r²SCAN gives Bi1 Ga15 Ir24 La8 (Cmm2, No. 35) a formation energy from the elements of -0.7 eV/atom.

r²SCAN predicts that an Al4 Fe3 Mn1(103) slab (P4/mmm, No. 123) has a surface energy γ of 1.7 J/m^2.

r2SCAN+rVV10 predicts that the (011) surface of Sn2SiSe6 (Ibam) (remark: the crystal distorts in a learned potential) has a semilocal electron affinity χ = E_vac − EC of 4.68 eV and an E_vac − E_VBM (semilocal DFT) of 6.01 eV.

r²SCAN gives F1 Zr2 (P42/mnm, No. 136) (no spin) a cell volume per atom of 17 Å³/atom.